We ran HSE06 on a nitrogen atom occupying an oxygen lattice site in cubic Y2O3 (net spin 2 μB at charge +3 and 1 μB at charge +2) (remark: it has rearranged away from the named sites; one charge is never the lowest (negative U)) and found that its (+3/+2) thermodynamic transition level above the valence band edge is 1.20 eV and its (+3/+2) thermodynamic transition level below the conduction band edge is 4.46 eV.

We ran r2SCAN ΔSCF on r2SCAN+rVV10 geometries on a surface Hf atom (bonded to 6 O, and to F of the adsorbate; 1.6 Å below the adsorbate-free surface's top heavy atom) beside reacted HF (split into F (on Hf) and H (on N)) on aminated monoclinic HfO2(001), with 3.8 bridging NH2 and 3.8 bridging OH per nm² (coverage 0.95 per nm²) (remark: its lab check passed, but had no case like this; the surface is metastable, as it has a lower form; its calibration, in a metal, may not carry over; other products may be lower; less sure for a transition metal in a compound) and found that its Hf 4f7/2 binding energy (referenced to the vacuum level of the adsorbate-free surface, calibrated to one measured line) is 21.05 eV.

We ran PW6B95-D3(BJ)//ωB97X-D3(BJ) on the reactant complex of the gas-phase ligand exchange Sc(MeCp)3 + AlCl3 → Sc(MeCp)2Cl + Al(MeCp)Cl2 (singlet) (remark: not checked against measurements) and found that its enthalpy relative to the separated reactants at 298 K is -114.7 kJ mol⁻¹.

We ran PBE0-D3(BJ)//ωB97X-D3(BJ) on the bimolecular gas-phase exchange SnCl4 + BBr3 → SnBrCl3 + BBr2Cl (remark: not checked against measurements) and found that its ΔH of reaction at 298 K is -25.8 kJ mol⁻¹.

When an isolated [0001] nanowire with a diameter of 0.58 nm, made of Ti [P63/mmc] (7 atoms per repeat) is calculated with RPBE on rescaled r2SCAN geometries (remark: not checked against measurements; partly reconstructed from the ideal cut), the energy per atom relative to the bulk crystal at 0 K is 1.505 eV atom⁻¹ and the energy relative to bulk, normalised to the nominal surface area (T = 0 K) is 1.97 J/m².

When the gas-phase dissociation Cu(nacnac)(CNMe) → Cu(nacnac) + CNMe (CNMe: methyl isocyanide, nacnac: N,N'-dimethyl-2,4-pentanediiminato) is calculated with B2GP-PLYP-D3(BJ)//ωB97X-D3(BJ) (remark: not checked against measurements), the D_0 is 1.62 eV.

When gold on a lattice site in diamond-cubic Ge (at the measured lattice, charge 0, spin 1/2, about Cs symmetry) is calculated with PBEsol on HSE06 geometries (remark: sensitive to the k-mesh), the sum of Au atomic spin populations is 0.11 electrons and the sum of Ge atomic spin populations is 0.89 electrons.

When a free-standing (111) film of 6 cation layers cut from monoclinic (P21/c) ZrO2 (bare, doped with 1 Al for Zr and 1 interstitial H per 49 Å² cell, dopants in the middle layers) is calculated with r2SCAN on r2SCAN+rVV10 geometries (remark: not checked against measurements), the E_sol (from α-Al2O3 and H2O, releasing m-ZrO2) is 1.003 eV per Al and the absolute change in vacuum-level offset upon doping is 0.17 eV.

When a fluorine atom occupying an oxygen lattice site neighboring hydrogen in an interstitial position in α-quartz SiO2 (net spin 1 μB at charge -1 and 0 μB at charge -2) is calculated with HSE06 (remark: it has rearranged away from the named sites; one charge is never the lowest (negative U); the pair isn't bound at some charges; one vibration describes it poorly; such values missed their lab check), the S (q = -1, from the q = -2 geometry) is 50, the ħΩ (charge -1, -1/-2 configuration coordinate) is 31 meV, the S (q = -2, from the q = -1 geometry) is 57, the ħΩ (charge -2, -1/-2 configuration coordinate) is 33 meV and the luminescence band width at 0 K for capture of a hole by the defect with charge -2 is 0.63 eV.

We ran PBEsol on HSE06 geometries on a hafnium atom occupying a gallium lattice site neighboring a lithium atom occupying a gallium lattice site in beta-Ga2O3 [C2/m] (charge +1, spin 1, on the Ga site with 4 O at a mean 1.84 Å and the Ga site with 6 O at a mean 2.00 Å, about C1 symmetry, nucleus: Hf with 6 O at 2.02 to 2.15 Å, part of the defect, 4.85 Å from the atom with the most spin) and found that its ∫(ρ↑ − ρ↓) dV over the atom's Voronoi cell is 0.000 electrons.

When a free-standing (011) slab of polar orthorhombic (Pca21) ZrO2 with 8 cation layers (polar axis c, with 3 HCl taken up on each face per 38 Å² cell) is calculated with r2SCAN on r2SCAN+rVV10 geometries (remark: not checked against measurements; includes the effect of the field from its faces' net charge; it may have no barrier to the lower form; only metastable), the slab energy in excess of the bulk crystal and free HCl at 0 K, divided by the total area of both surfaces is -0.093 J/m² and the formation energy relative to monoclinic P21/c bulk and gas-phase HCl at 0 K is 22.6 meV per cation.

When an ordered monolayer of the carboxylic acid C13H26O2 (R-COOH → RCOO* + ½ H2, R = dodecyl) on (111) face of bare aluminum (4.84 molecules per nm², 1 per cell) is calculated with rev-vdW-DF2 (remark: this kind of calculation missed its lab check; such changes were mostly too negative; a thicker slab binds a little more weakly), the Φ_coated − Φ_uncoated is -1.75 eV.

When an In atom (bonded to 5 O; to 6 O without the defect; 3.22 Å from the defect) at interstitial H (charge +1; as a hydroxyl; nearest metals Ga at 2.4 Å, Ga at 2.5 Å, Ga at 2.9 Å, In at 3.0 Å and Ga at 3.1 Å) in amorphous InGaO_x (In/Ga = 1/5) is calculated with r2SCAN (remark: not checked against measurements; a learned potential made the glass; includes a lasting rearrangement of the glass; without the cell's charged background, about 0.2 eV higher per unit of positive charge; with the core hole its sign may differ), the initial-state In 1s core-level binding energy shift relative to the In average in the defect-free film is 0.14 eV and the In 1s binding energy shift in the initial-state approximation, relative to the same atom without the defect is 0.09 eV.

When an isolated pair of neutral Lu atoms (lowest electronic state found, relative to the separate atoms) is calculated with scalar-relativistic ωB97M-V (remark: not checked against measurements), the V(r = 0.9 Å) is 427.6 eV, the V(r = 1 Å) is 254.7 eV, the V(r = 1.1 Å) is 156.1 eV, the V(r = 1.2 Å) is 98.80 eV, the V(r = 1.3 Å) is 63.35 eV and the V(r = 1.4 Å) is 41.32 eV.

When Ir thermal ALD on Ir(211) with CpIr(cod) as precursor and O3 as co-reactant (doses: 10 Pa for 2 s then 100 Pa for 10 s, with 5 s purges, cod: 1,5-cyclooctadiene) is calculated with a mean-field microkinetic model on r2SCAN+rVV10//rev-vdW-DF2 (worse than guessing on published processes) (remark: this model missed its lab check; every site acts as a step edge in the model; the precursor already loosens a ligand as it lands; the model has no sink for the precursor's carbon, so any that stays limits growth; crowding rests on a rough rule; saturation is unsure, as dense layers rebuild the surface; no growth of Ir, with solid IrO2 favoured; that may be false, as this functional puts deposition too far uphill), the net Ir atom uptake per ALD cycle at 100 °C is 0.00 atoms/nm², the net Ir atom uptake per ALD cycle at 200 °C is 0.00 atoms/nm² and the net Ir atom uptake per ALD cycle at 300 °C is 0.00 atoms/nm².

We ran harmonic transition-state theory on r2SCAN+rVV10//rev-vdW-DF2 on the reaction CHOH* → CH* + OH* on Al/Ru-terminated RuAl(110) (remark: the same calculation in rev-vdW-DF2 missed its lab check on barriers; the slab's lower magnetic state isn't used) and found that its decadic logarithm of the forward rate coefficient in s⁻¹ at 200 °C is 13.0, its decadic logarithm of the forward rate coefficient in s⁻¹ at 300 °C is 13.0, its decadic logarithm of the forward rate coefficient in s⁻¹ at 400 °C is 13.0 and its base-10 logarithm of the per-site reverse rate constant in s⁻¹ at 300 °C and unit coverages is 1.0.

We ran HSE06 on substitutional Ga on the As site near the interface of Al2O3 on cation-terminated In0.5Ga0.5As(001) (8.0 Å into the In0.5Ga0.5As from interface 1, the upper cation-terminated (001) face of In0.5Ga0.5As against Al2O3, at a site bonded to 2 Ga + 2 In) (remark: one site in one model) and found that its total spin magnetisation in charge state -2 is 0.00 Bohr magnetons, its minimum bond length at the Ga atom (Ga–Ga bond), charge state -2 is 2.384 Å and its IAO atomic charge of Ga for the defect in charge state -2 is -0.46 e.

We ran r2SCAN+rVV10//rev-vdW-DF2 on the reaction Al(CH3)3* + NiCl2* → Al(CH3)3Cl* + NiCl* on Ni(111) (remark: the same calculation in rev-vdW-DF2 missed its lab check; only an estimate, as no saddle converged) and found that its activation energy relative to the separately adsorbed reactants is 0.44 eV.

When TaH2Cp2 adsorbed on N-terminated ε-TaN(10-11) is calculated with RPBE//rev-vdW-DF2 (remark: the same calculation in rev-vdW-DF2 missed its lab check; an adsorbate's ring lies on the surface, and has nearly left its metal), the formation energy w.r.t. Ta(s) + CH4(g) + H2(g) is 10.87 eV.

We ran HSE06 ΔSCF on r2SCAN+rVV10 geometries on a surface Ti atom (bonded to 5 O, and to F of the adsorbate; 0.5 Å below the adsorbate-free surface's top heavy atom; one of 2 alike) beside reacted NF3 (split into NO (with O from the slab, with no bond to the surface) and 3 × F (on Ti)) on pristine (101) facet of anatase TiO2 (coverage 0.86 per nm²) (remark: its lab check passed, but had no case like this; its calibration, in a metal, may not carry over; other products may be lower; less sure for a transition metal in a compound) and found that its Ti 2p3/2 binding energy (referenced to the vacuum level of the adsorbate-free surface, calibrated to one measured line) is 463.96 eV.

When a scandium atom occupying a gallium lattice site neighboring a zinc atom occupying a gallium lattice site in wurtzite GaN [P63mc] (charge 0, spin 1/2, about Cs symmetry, nucleus: N with 3 Ga at 1.95 Å and 1 Zn at 2.22 Å, with the most spin) is calculated with r2SCAN on HSE06 geometries, the ¹⁴N nuclear quadrupole coupling constant is 2.17 MHz and the ∫(ρ↑ − ρ↓) dV over the atom's Voronoi cell is 0.392 electrons.

When OH⁻-induced Ge-H bond rupture in the GeH2(GeH3)-H germanium cluster, with N(CH3)4⁺, in water (3 further explicit waters, etchant at 1 mol/L, its parts already together, an alternative to the lowest path found, direct path with no adduct) is calculated with r2SCAN-D4/SMD//B3LYP-D4 (remark: this method missed its lab check; ωB97M-V's barriers for Ge and SiGe are far above those from measured etch rates), the maximum Gibbs energy rise from the reactants or any minimum to a later transition state at 25 °C is 115.9 kJ mol⁻¹.

When an In atom (bonded to 5 O; 2.68 Å from the defect) at interstitial H (charge -1; as a hydroxyl; nearest metals In at 2.7 Å, In at 2.7 Å, In at 2.7 Å, In at 2.8 Å and Ga at 3.1 Å) in amorphous InGaZnO_x (In/Ga/Zn molar ratio 3/1/1) is calculated with HSE06 on r2SCAN geometries (remark: such values missed their lab check, which had only other elements; a learned potential made the glass; metals trap two of the electrons, and in HSE06 such forms are almost never as stable as charge +1; includes a lasting rearrangement of the glass), the ¹¹⁵In NMR quadrupolar coupling parameter C_Q is 277 MHz.

When C on O's site next to Mg on Al's site in α-Al2O3 [R-3c] (charge -1, spin 1, about C1 symmetry, nucleus: Mg with 5 O at 1.93 to 2.17 Å and 1 C at 2.20 Å, part of the defect, 2.2 Å from the atom with the most spin) is calculated with DD-PBE0 on HSE06 geometries, the ²⁵Mg nuclear quadrupole coupling constant is 5.32 MHz and the ∫(ρ↑ − ρ↓) dV over the atom's Voronoi cell is 0.058 electrons.